With GFN1-xTB (tight binding), we obtain for CGe₁₃Si₂ (P3m1) ((0001) in-plane biaxial strain of +2%) a near-Fermi-level density of states (DOS, window half-width ≈ 0.4 eV) of 0.143 states/eV per atom, an E_strain of 8.704 meV/atom and a mean biaxial stress (tension positive) of 2.948 GPa.
With DFT (PBEsol), we obtain for Co₆Zn₃Al₂Ga (Cmmm) a min. optical phonon freq. at Γ (imag. as negative) of 95.19 cm⁻¹.
With r2SCAN meta-GGA, we obtain for VRuCoSi₃ (Pmm2) a density of 5.839 g cm⁻³, a mean nearest-neighbour (NN) spacing of 2.342 Å, an a-axis lattice constant of 3.775 Å, a b-axis lattice constant of 3.863 Å, a unit-cell edge length c of 5.756 Å and a mean bond length between the V site and its 10 nearest neighbours of 2.608 Å.
Calculations on Ba₂SrCu₃As₃ (R32) (R32-type order, 58% pairs of dissimilar atoms) with r2SCAN meta-GGA yield a near-Fermi-level density of states (DOS, window half-width ≈ 0.4 eV) of 0.220 states/eV per atom and an energy per atom referenced to the R32-ordered phase with 67% unlike pairs of -1.613 meV/atom.